Computed values

formula, symmetry, system, method, remark, result
Li4FeN2, Immm, -, DFT-r2SCAN, -, density of states within about 0.2 eV of the Fermi level 0.351 states/eV per atom; spin polarisation near the Fermi level 61.92 %; largest spin moment on one atom 2.289 μB; Poisson's ratio (Hill average) 0.261; longitudinal speed of sound in a polycrystal 6.464 km/s; transverse speed of sound in a polycrystal 3.675 km/s
Ti2GaN, P6_3/mmc, "ε = +1.6% along [1-100], all other strain components zero", AM05, -, density of states within about 0.2 eV of the Fermi level 0.427 states/eV per atom
BaAu2F12, P-4m2, -, rev-vdW-DF2, -, volume 17.8 Å³ per atom
IrI3, P-31m, -, DFT (LDA), -, volume 32.3 Å³ per atom
Ni2CuIn, P4/mmm, -, PET-OMat-S (machine-learned potential), -, volume 13.3 Å³ per atom
Hf2NbSn, Cmcm, -, DFT-PBEsol, without LO-TO splitting, highest zone-center phonon 198 cm⁻¹
TeO3, P6_322, -, SCAN, -, onset of strong absorption (10 per μm) 3.159 eV; reflectance at 589 nm 15.06 %; refractive index at 589 nm 2.243; extinction coefficient at 589 nm 0.213; refractive index at 193 nm 2.155; extinction coefficient at 193 nm 0.500
Au9CuAg2, Cmmm, at 8 GPa, DFT-r2SCAN, -, density of states within about 0.4 eV of the Fermi level 0.252 states/eV per atom
Mo2AuSe4, Fd-3m, -, HSE03, not the ground state, magnetic moment 0.72 μB per atom
SrCdS2O8, R-3, -, DFT-r2SCAN, -, bulk modulus 65 GPa
TiPt2S3Se3, R3, -, MACE-MPA-0 (machine-learned potential), doubtful: it includes the strain energy of another functional's geometry, formation energy -0.56 eV per atom
LaCdIn2Al4, P4/mmm, +1.5% uniaxial strain along [110], DFT-r2SCAN, -, "density of states within about 0.2 eV of the Fermi level 0.330 states/eV per atom; energy relative to the unstrained cell 0.661 meV/atom; uniaxial stress, positive in tension 0.582 GPa"
PdCoSn, P4/nmm, -, MACE-MPA-0 (machine-learned potential), without LO-TO splitting, highest zone-center phonon 212 cm⁻¹
CuCo2CrO4, C2/m, +2.4% biaxial strain parallel to (001), DFT-PBEsol, doubtful, energy relative to the unstrained cell 12.34 meV/atom
ordered Si0.5Ge0.3Sn0.2, Cm, "ε_[001] = -0.75%, uniaxial", SevenNet-0 (machine-learned potential), -, "energy relative to the unstrained cell 0.273 meV/atom; uniaxial stress, positive in tension -0.479 GPa"
Ti4Co3IrSb4, P-43m, -, PET-OMat-S (machine-learned potential), -, lowest optical phonon at the zone centre (negative if imaginary) 97.26 cm⁻¹
Ti4CoNi8Al3, P4/mmm, pressure: 8 GPa, MACE-MPA-0 (machine-learned potential), -, volume 12.1 Å³ per atom
VWS3Se, P3m1, pressure: 4 GPa, HISS, -, largest spin moment on one atom 1.172 μB
MnPd2Pt9, P4/mmm, at the lattice parameters of MnCo2Pt9, DFT-HSE06, -, density of states within about 0.4 eV of the Fermi level 0.590 states/eV per atom; spin polarisation near the Fermi level -25.19 %; largest spin moment on one atom 4.319 μB
VCu2, Immm, -, DFT-PBEsol, without LO-TO splitting, highest zone-center phonon 266 cm⁻¹
Li7Cu, Pmmm, -, DFT-HSE06, doubtful: it includes the strain energy of another functional's geometry, energy relative to the Cmmm structure 0.04 meV/atom
UCd2O5, C2/c, -, r²SCAN+D3(BJ), -, hole mass (harmonic mean over directions) 2.286 m_e
V8CrMo3, C2/m, -, DFT-r2SCAN, -, density of states within about 0.4 eV of the Fermi level 1.098 states/eV per atom
TaMo3, Immm, "ε_[001] = +2%, uniaxial", PET-OMAD-S (machine-learned potential), -, "energy relative to the unstrained cell 3.913 meV/atom; uniaxial stress, positive in tension 4.031 GPa"